First-principles data

* alpha-Si3N4, neutral native Si interstitial, 28-atom supercell, N-rich conditions: LAK (remark: doubtful: it includes the strain energy of another functional's geometry) E_f 9.9 eV
* monoclinic Ge2Sb2Te5 (space group Cm): PBE unit-cell edge length a 13.69 Å, b lattice parameter 6.121 Å, c 9.637 Å, mass per unit volume 5.874 g/cm^3, average nearest-neighbour interatomic distance 2.851 Å, interaxial angle β in the conventional cell 134.0 degrees [measured: Ge2Sb2Te5 (phase not stated): density = 6.15 g/cm³ (approximate)]
* rhombohedral CdK4As2 (space group R-3m), Ca-for-K substitution (10-fold site), on 1 of 16 sublattice sites: PBEsol energy of substitution -0.2 eV
* orthorhombic ordered Cd0.5Zn0.5Se0.25S0.75 (space group Fmm2): PBEsol conduction-band effective mass 0.12 m₀
* rock-salt RbF, (001) surface, film thickness 14.4 Å: SevenNet-0 (machine-learned potential) surface energy per unit area 0.1 J/m2
* GaAl4P5 (space group Imm2), (100) surface, 7.7 Å film: revPBE+D3(BJ) ionization potential 5.6 eV
* cubic double perovskite TaScBa2O6: LDA cell volume per atom 13 A^3/atom
* W (space group Im-3m), (110) surface, 11.3 Å film: EAM (force field) surface energy per unit area 2.3 J/m2 [measured: W (Im-3m): mean surface energy = 2.9 J/m²]
* r-BN, two-dimensional crystal, 3 ML: LDA energy of cleavage 0.2 J/m2
* Ge3SiO8 (space group P2/m): PBE Ge–neighbour distance averaged over the 6 closest atoms 1.907 Å
* HfSiC2 (space group R3m): PBEsol (remark: doubtful: the cell is unstable against strain in DFT) elastic stiffness c11 295.0 GPa, elastic stiffness c12 97.26 GPa, elastic stiffness c13 99.33 GPa, elastic stiffness c33 373.9 GPa, elastic stiffness c44 -10.82 GPa
* Mo, (111) film, about 13 Å thick, with Nb for the outermost Mo: PBEsol E_vac − E_F 3.1 eV